Simulation summary

r2SCAN gives TiNi3Si2 (P-6m2) (lattice fixed to that of VNi3Si2) a density of states within about 0.2 eV of the Fermi level of 0.530 states/eV per atom, a spin polarisation near the Fermi level of 15.38 % and a largest spin moment on one atom of 0.404 μB.